Simulation summary

VMnFeAl (F-43m)
functional: MACE-MPA-0 (machine-learned potential)
ΔEf: -0.4 eV per atom

L12 uranium trialuminide, +1.5% axial strain in the [001] direction
functional: SevenNet-0 (machine-learned potential)
remark: not the ground state
strain energy per atom: 1.055 meV atom⁻¹
applied uniaxial stress (σ > 0 for tension): 1.177 GPa

WGa2OF5 (I4mm)
functional: r2SCAN meta-GGA
crystallographic density Dx: 4.772 g/cm³
⟨dNN⟩: 2.070 Å
lattice parameter a: 5.730 Å
c lattice constant: 9.205 Å
mean distance between the gallium site and the 12 closest atoms: 3.027 Å

Pb4GeTe5 (I4)
functional: GGA-PBEsol
cell volume per atom: 32 Å^3/atom

Ta4Ni3 (P6/mmm)
functional: GGA-PBEsol
C33: 455.3 GPa
C44: 95.13 GPa
ν_VRH: 0.269
longitudinal wave speed cL in a polycrystal: 5.164 km/s
polycrystalline transverse sound velocity: 2.905 km/s
θD^el: 396.0 K

LuCr4Cu3O12 (Im-3)
functional: r2SCAN meta-GGA
remark: doubtful
crystallographic density Dx: 6.728 g/cm³
⟨dNN⟩: 1.948 Å
lattice parameter a: 7.230 Å
mean distance between the chromium site and the 6 closest atoms: 1.914 Å

ScCu3O6 (Cmmm)
functional: SevenNet-0 (machine-learned potential)
Voigt–Reuss–Hill shear modulus: 28.49 GPa
Young's modulus (Voigt–Reuss–Hill average): 80.97 GPa
ν_VRH: 0.421
longitudinal wave speed cL in a polycrystal: 6.298 km/s
polycrystalline transverse sound velocity: 2.325 km/s
θD^el: 359.5 K

Pd5Ge (C2/m)
functional: MACE-MPA-0 (machine-learned potential)
ΔEf: -0.3 eV per atom

Ta2W2Ru (I4/mmm)
functional: PET-OMat-S (machine-learned potential)
lowest zone-centre optic mode frequency (negative when imaginary): 94.95 cm^-1

RhPt5Ru4 (P4/mmm)
functional: MACE-MPA-0 (machine-learned potential)
Voigt–Reuss–Hill shear modulus: 138.9 GPa
Young's modulus (Voigt–Reuss–Hill average): 359.4 GPa
C11: 475.4 GPa
C12: 166.3 GPa
C13: 227.7 GPa
C33: 417.9 GPa

Ca2Co2N3 (C2/m), under 5 GPa pressure
functional: GGA-PBEsol
density of states within about 0.2 eV of the Fermi energy: 0.754 states/eV per atom
largest local magnetic moment (spin contribution): 0.037 Bohr magnetons
spin polarization around the Fermi energy: -4.78 %

Ta4Mo3 (I4/mmm), -2% axial strain in the [100] direction
functional: r2SCAN meta-GGA
reflectivity R(λ = 589 nm): 53.98 %
n(589 nm): 3.346
Im(ñ) at 589 nm: 3.193
n(193 nm): 1.230
Im(ñ) at 193 nm: 3.351

RbLiZnS2 (I-4m2)
functional: GGA-PBEsol
calculated lowest direct band-gap energy E_dir: 2.542 eV

TiMo2S2Se4 (P3m1), -2% axial strain in the [1-100] direction
functional: r2SCAN+D3(BJ)
density of states within about 0.2 eV of the Fermi energy: 0.225 states/eV per atom
strain energy per atom: 4.343 meV atom⁻¹
applied uniaxial stress (σ > 0 for tension): -3.337 GPa

Rb2NaMnH6 (P-3m1)
functional: GGA-PBEsol
ΔEf: -0.1 eV per atom

V2RuPt3Si4 (P-4m2), under 15 GPa pressure
functional: r2SCAN meta-GGA
calculated energy gap: 0.0 eV

MnFe2Si3 (Cmmm)
functional: BEEF-vdW
cell volume per atom: 13 Å^3/atom

PbMg2ZnSe4 (Pm)
functional: SevenNet-l3i5 (machine-learned potential)
cell volume per atom: 29 Å^3/atom

RbLaSe2 (R-3m), lattice fixed to that of RbLaS2
functional: sX-LDA
calculated lowest direct band-gap energy E_dir: 2.604 eV
harmonic mean of the directional hole effective masses: 0.525 m0

MnFeCo3PtNi2 (P2/m), (001)-plane biaxial strain: +3.6%
functional: TM
total magnetic moment per atom: 1.6 μ_B/atom

CsIrF6 (R-3m), +1.5% axial strain in the [0001] direction
functional: GGA-PBEsol
cell volume per atom: 18 Å^3/atom

Ti7Fe4Co2 (C2/m), under 12 GPa pressure
functional: GGA-PBEsol
cell volume per atom: 12 Å^3/atom

HfPdPb (F-43m)
functional: GGA-PBEsol
remark: without LO-TO splitting
maximum zone-center phonon frequency (no LO-TO splitting): 178 cm^-1

K2LiScBr6 (P4/mbm)
functional: HSE06 hybrid DFT
calculated energy gap: 2.4 eV